BaGe₂Mg₂ (space group I4/mmm, tetragonal)
functional: r²SCAN
shear modulus of elasticity: 40 GPa
E-modulus: 94 GPa

CaGeSr (space group P4/nmm, tetragonal)
functional: r²SCAN
E_form: -0.67 eV per atom

Mg₂Sb₂Sr (space group P3̄m1, trigonal)
functional: r2SCAN+rVV10
calculated smallest direct gap: 2.12 eV

Ga₃Ti₅ (space group P6₃/mcm, hexagonal)
functional: r2SCAN+rVV10
shear modulus of elasticity: 88 GPa
E-modulus: 216 GPa

double perovskite Ba₂MgO₆W (space group Fm3̄m, cubic), ion: Cu, by: interstitial, directions: 1
functional: r2SCAN (on a learned potential's structures, which DFT didn't relax again where its forces were small, with any size correction from that potential's own relaxations)
lowest energy barrier for long-range migration of interstitial Cu: 0.281 eV

BaCu₂S₄Si (space group P3₁21, trigonal)
functional: HSE06
net magnetic moment μ: 0.00 μ_B/atom

Ta3N (space group R-3m)
functional: r²SCAN
E_form: -0.66 eV per atom

MgMn₂O₉P₂ (space group Pnma, orthorhombic)
functional: r2SCAN+U
average volume per atom: 11.4 Å3/atom

Ga2Si2O7 (space group P21/c)
functional: r²SCAN
remark: without LO-TO splitting
ω_max(Γ): 1196 cm-1

AlGe₃Mo₂ (space group P1, triclinic)
functional: r²SCAN
E_form: -0.19 eV per atom

GaW₃₁ (space group Fm3̄m, cubic)
functional: r²SCAN
average volume per atom: 15.9 Å3/atom

pyrochlore Gd₂Hf₂O₇
functional: r2SCAN, for its lowest face
γs: 1.29 J m-2
surface ionization energy: 5.65 eV

Li₄Mn₃Ni₃O₁₂ (space group P1̄, triclinic)
functional: r2SCAN+U
density ρ: 4.52 g/cm^3
energy above the lowest-energy combination of other phases: 47 meV/atom

Dy₃Ru₄U₂ (space group I4/mmm, tetragonal)
functional: r²SCAN
E_form: -0.41 eV per atom

AlFeGa₄ (space group I4/mcm, tetragonal)
functional: r²SCAN
average volume per atom: 15.8 Å3/atom

BaCuFTe (space group P4/nmm, tetragonal)
functional: r2SCAN+rVV10
elongation of the equilibrium crystal shape: 1
equilibrium crystal shape (ECS) flatness: 1.06
area fraction of the dominant facet family in the Wulff shape: 54 %
average surface energy γ_avg of the Wulff particle: 0.54 J m-2
E_form (5 nm NP): -2.064 eV per atom
equilibrium morphology sphericity: 0.93